Simulation summary

compound, case, method, remark, electric quadrupole coupling constant C_Q of the O-17 nucleus [MHz]
low-density amorphous InGaZnO4 (4.75 g/cm³), "O atom (bonded to 1 In, 1 Ga and 1 Zn; 2.06 Å from the defect) at an O vacancy holding two H (charge +2; as one H on metal and a hydroxyl; the missing O was bonded to 2 In and 1 Ga; nearest metals Ga at 1.7 Å, In at 2.0 Å, In at 2.3 Å, In at 3.6 Å and Zn at 4.6 Å)", HSE06 on r²SCAN geometries, such values missed their lab check; a learned potential made the glass, 4.49